Computed values

1. bare Co(0001) vs. a-SiO<sub>2</sub> (4.1 OH/nm²), initial uptake of dicobalt hexacarbonyl tert-butylacetylene with no inhibitor, at 10 Pa precursor: transition-state theory on r2SCAN+rVV10 (no better than guessing on published processes) (remark: this method missed its lab check on sticking probabilities; first steps on ideal surfaces, not a film's selectivity; one patch of a glass that a learned potential made; the slab has a lower form; this approach missed its lab check on selectivity; uptake on Co(0001) may be too high; uptake on SiO2 is rough) log10 of the uptake rate on Co(0001) over that on SiO2 (250 °C) 11.8, log10 of the uptake rate on Co(0001) over that on SiO2 (350 °C) 10.6